[r²SCAN] a-Ga-Zn-O (cation ratio Ga:Zn = 1:2), O atom (neighbours Ga at 1.89 Å (which has 3 O), Zn at 1.99 Å (4 O), Zn at 2.03 Å (5 O), Zn at 2.22 Å (4 O); 3.15 Å from the defect) at an O vacancy (charge +1; the missing O was bonded to 2 Ga and 1 Zn; nearest metals Zn at 1.4 Å, Ga at 2.1 Å, Ga at 2.5 Å, Ga at 2.7 Å and Ga at 3.3 Å) (remark: a learned potential made the glass; this form is never the stable one in HSE06): local s spin magnetization inside the PAW sphere = 0.006 electrons, atomic p spin population (PAW sphere) = 0.074 electrons
[LAK on r²SCAN geometries] amorphous indium gallium zinc oxide with an atomic ratio of In:Ga:Zn = 3:2:1, In atom (neighbours O at 2.07, 2.12, 2.15 and 2.20 Å; nearest metal Ga at 2.94 Å; 1.98 Å from the defect) with the most spin in its sphere at an O vacancy with one H 2.8 Å away (charge 0; as H on metal; the missing O was bonded to 1 In, 1 Ga and 2 Zn; the metals nearest to the vacant site are Ga at 2.0 Å, In at 2.0 Å, Zn at 2.2 Å, Zn at 2.5 Å and In at 3.6 Å) (remark: a learned potential made the glass; it may ionize in a larger cell; this form is never the stable one in HSE06): local s spin magnetization inside the PAW sphere = 0.068 electrons, atomic p spin population (PAW sphere) = 0.048 electrons, on-site d spin population (PAW sphere) = 0.007 electrons
[LAK on r²SCAN geometries] amorphous InGaZnO4 (cooled at 270 K/ps), Ga atom (neighbours O at 1.89, 1.89 and 1.94 Å; nearest metal In at 2.99 Å; 1.88 Å from the defect) with the most spin in its sphere at an O vacancy holding one H (charge 0; as H on metal; the missing O was bonded to 2 In and 1 Ga; nearest metals Ga at 1.9 Å, In at 2.3 Å, Zn at 2.7 Å, In at 2.7 Å and In at 3.6 Å) (remark: a learned potential made the glass; it may ionize in a larger cell; this form is never the stable one in HSE06): local s spin magnetization inside the PAW sphere = 0.216 electrons, atomic p spin population (PAW sphere) = 0.131 electrons, on-site d spin population (PAW sphere) = -0.008 electrons
[r²SCAN] a-In-Ga-O (cation ratio In:Ga = 3:1), In atom (neighbours O at 2.08, 2.12, 2.15, 2.20 and 2.43 Å; nearest metal Ga at 3.12 Å; 2.33 Å from the defect) at an O vacancy with one H 2.6 Å away (charge 0; as H on metal; the missing O was bonded to 2 In and 1 Ga; the metals nearest to the vacant site are Ga at 1.9 Å, In at 2.3 Å, In at 2.3 Å, Ga at 3.0 Å and In at 3.4 Å) (remark: a learned potential made the glass; this form is never the stable one in HSE06): local s spin magnetization inside the PAW sphere = 0.007 electrons, atomic p spin population (PAW sphere) = 0.006 electrons, on-site d spin population (PAW sphere) = 0.003 electrons
[r²SCAN] amorphous indium gallium zinc oxide with an atomic ratio of In:Ga:Zn = 2:3:1, O atom (neighbours Ga at 1.82 Å (which has 3 O), Zn at 2.00 Å (4 O), In at 2.11 Å (5 O); 2.86 Å from the defect) at an O vacancy holding one H (charge 0; as H on metal; the missing O was bonded to 1 In, 2 Ga and 1 Zn; nearest metals Ga at 1.9 Å, Zn at 2.1 Å, Ga at 2.5 Å, In at 2.7 Å and Ga at 3.3 Å) (remark: a learned potential made the glass; it may ionize in a larger cell; this form is never the stable one in HSE06): local s spin magnetization inside the PAW sphere = 0.006 electrons, atomic p spin population (PAW sphere) = 0.034 electrons
[r²SCAN] am-Ga2O3, Ga atom (neighbours O at 1.89 and 1.92 Å; H at 1.58 Å; nearest metal Ga at 3.03 Å; 1.2 Å from the defect) with the most spin in its sphere at an O vacancy with one H 2.1 Å away (charge 0; as H on metal; the missing O was bonded to 2 Ga; the metals nearest to the vacant site are Ga at 1.2 Å, Ga at 2.2 Å, Ga at 3.2 Å, Ga at 3.5 Å and Ga at 3.5 Å) (remark: a learned potential made the glass; this form is never the stable one in HSE06): local s spin magnetization inside the PAW sphere = 0.078 electrons, atomic p spin population (PAW sphere) = 0.153 electrons, on-site d spin population (PAW sphere) = 0.006 electrons
[LAK on r²SCAN geometries] a-In-Ga-O (cation ratio In:Ga = 1:1), In atom (neighbours O at 2.05, 2.05, 2.05 and 2.07 Å; nearest metal Ga at 3.16 Å; 4.93 Å from the defect) at an O vacancy with one H 3.1 Å away (charge 0; as H on metal; the missing O was bonded to 1 In and 2 Ga; the metals nearest to the vacant site are Ga at 1.9 Å, Ga at 2.2 Å, In at 2.2 Å, Ga at 2.6 Å and Ga at 3.5 Å) (remark: a learned potential made the glass; it may ionize in a larger cell; this form is never the stable one in HSE06): local s spin magnetization inside the PAW sphere = 0.002 electrons, atomic p spin population (PAW sphere) = 0.000 electrons, on-site d spin population (PAW sphere) = 0.000 electrons
[r²SCAN] a-In-Zn-O (cation ratio In:Zn = 1:5), H atom (neighbours Zn at 1.67 Å (which has 3 O), In at 2.22 Å (4 O); nearest O at 2.82 and 2.96 Å) at an O vacancy holding one H (charge 0; as H on metal; the missing O was bonded to 2 In and 1 Zn; nearest metals Zn at 2.0 Å, In at 2.1 Å, In at 2.6 Å, Zn at 2.8 Å and Zn at 3.0 Å) (remark: a learned potential made the glass; it may ionize in a larger cell; this form is never the stable one in HSE06): local s spin magnetization inside the PAW sphere = 0.034 electrons